ωB97M-V/SMD//B3LYP-D4 run on third intermediate (INT3) in the aqueous hydrolysis of the Si-O bond of Si(OSiH₃)F₂-OSiH₃, a cluster model of SiO₂, 2 further explicit waters, in pure water, associative path; at this point: adduct finished: Wiberg bond order between the central Si and the leaving O = 0.40, q_IAO(central Si) = 1.98 e, IAO charge on the leaving O = -0.85 e
ωB97M-V/SMD//B3LYP-D4 run on second TS in the aqueous Si-O bond-breaking reaction between H₃PO₄ and the SiF₃-OSiH₃ cluster model of SiO₂, 6 further explicit waters, etchant at 1 mol/L, associative path; at this point: Si-O forms finished: Wiberg bond order between the central Si and the leaving O = 0.66, q_IAO(central Si) = 2.00 e, IAO charge on the leaving O = -1.01 e